Computed values

When a polar o-phase (Pca21) ZrO2 (100) film with 8 layers of metal ions and vacuum on both sides (polar axis ∥ c, uncapped, with in-plane lattice relaxation, areas quoted as cut) is calculated with r2SCAN+rVV10 (remark: not checked against measurements; the film left that phase as it relaxed, and what it became depends on the search), the effective co-ordination number of cation layer 1, counting inwards from each face and averaging the two is 5.1, the effective co-ordination number of cation layer 2, counting inwards from each face and averaging the two is 6.2, the effective co-ordination number of cation layer 3, counting inwards from each face and averaging the two is 6.6 and the effective co-ordination number of cation layer 4, counting inwards from each face and averaging the two is 6.6. When a polar o-phase (Pca21) Hf0.5Zr0.5O2 (100) film with 8 layers of metal ions and vacuum on both sides (polarization along the c axis, alternating Hf/Zr layers, coverage of 2 H2O per 26 Å² on each surface) is calculated with r2SCAN+rVV10 (remark: not checked against measurements), the effective coordination number (ECN) in cation layer 1, counting from the positively polarised face is 6.6, the effective coordination number (ECN) in cation layer 2, counting from the positively polarised face is 6.7, the effective coordination number (ECN) in cation layer 3, counting from the positively polarised face is 6.8, the effective coordination number (ECN) in cation layer 4, counting from the positively polarised face is 6.8, the effective coordination number (ECN) in cation layer 5, counting from the positively polarised face is 6.8 and the effective coordination number (ECN) in cation layer 6, counting from the positively polarised face is 6.8.